Crystal & Symmetry & Case & Method & Remark & Result \\
\hline
HfZrGe$_{2}$S$_{2}$ & P4mm & bromine atom occupying a sulfur lattice site (Br$_{S}$) (next to 4 Hf and 1 Zr), 1/8 substitution & revPBE & - & DOS near E$_{F}$ (about ±0.4 eV) 0.244 states/eV per atom \\
TaMo2Cu2Al6 & Cm & neutral Cu-on-Al antisite (next to 5 Al, 3 Cu, 2 Mo and 2 Ta), 33-atom cell & r²SCAN & - & DOS near E$_{F}$ (about ±0.4 eV) 0.454 states/eV per atom \\
SnSi3 & R-3m & neutral Si vacancy (next to 3 Si and 1 Sn), 32-atom cell & GGA-PBEsol & doubtful: a label or description may not fit the structure that was computed & DOS near E$_{F}$ (about ±0.4 eV) 0.185 states/eV per atom \\
AgNiAl & I4mm & Co substituting for Ni, 1 in 9 & GGA-PBEsol & - & DOS near E$_{F}$ (about ±0.4 eV) 0.440 states/eV per atom; spin polarization P close to the Fermi level -4.41 %; total spin moment per cell 0.546 μ_B; largest atomic spin magnetic moment 0.499 μ_B \\